With r2SCAN ΔSCF on r2SCAN+rVV10 geometries, we obtain for a surface Mo atom (bonded to 2 O and 10 Mo, and to C of the adsorbate; 1.2 Å below the adsorbate-free surface's top heavy atom) beside intact adsorbed CO on Mo(110)-(2×1) with 0.5 ML of O in threefold hollow sites (areal coverage of 0.89 per square nanometer) a core-level Mo 3d5/2 binding energy (from the Fermi level, calibrated to one measured line) of 228.21 eV, a core-level Mo 3d5/2 binding-energy shift (relative to the substrate's own line) of 0.31 eV, an initial-state part of the Mo 3d5/2 shift (relative to the substrate's own line) of 0.39 eV and a final-state (screening) part of the Mo 3d5/2 shift (relative to the substrate's own line) of -0.08 eV.

With r2SCAN ΔSCF on r2SCAN+rVV10 geometries, we obtain for a Mo atom (bonded to 6 C) of intact adsorbed Mo(CO)6 on fluorinated m-HfO₂(1̄11) at a coverage of 18.3 F atoms nm⁻² (areal coverage of 0.76 per square nanometer) (remark: its lab check passed, but had no case like this; the surface is metastable, as it has a lower form; its calibration, in a metal, may not carry over; a bond of the surface opens; less sure for a transition metal in a compound) a core-level Mo 3d5/2 binding energy (from the vacuum level of the adsorbate-free surface, calibrated to one measured line) of 234.75 eV.